Simulation summary

Compound, Space group, Case, Functional, Remark, Result
GaAl6BN8, P-4m2, -, mBJ, doubtful, direction-averaged hole mass mh (harmonic mean) 0.731 m0
silver manganese indium telluride (AgMnInTe3), P1, "+3% biaxial strain in the (100) plane, other dimensions held", HSE06 hybrid DFT, -, theoretical band gap 1.10 eV
Mg-Pt-Au compound Mg3Pt2Au, P4/mmm, -, PET-OMAD-S (machine-learned potential), -, G_Hill 47.63 GPa; VRH Young's modulus 125.0 GPa; elastic constant C11 169.1 GPa; elastic constant C12 73.58 GPa; elastic constant C13 96.23 GPa; elastic constant C33 131.6 GPa
La2NiN2, I4/mmm, -, MACE-MPA-0 (machine-learned potential), -, V/N 17.0 Å^3/atom
Sc4PbGe3, Cm, -, GGA-PBEsol, -, V/N 20.1 Å^3/atom
ZrRhSi, Pnma, -, PET-OMAD-S (machine-learned potential), without LO-TO splitting, highest Γ-point phonon frequency 380 cm-1
Nb-Rh compound Nb4Rh, I4/m, -, HISS, without LO-TO splitting, highest Γ-point phonon frequency 262 cm-1
tantalum hydride (TaH), Cccm, -, r2SCAN meta-GGA, -, EPC constant λ 0.288; electron mean free path at room temperature 16.40 nm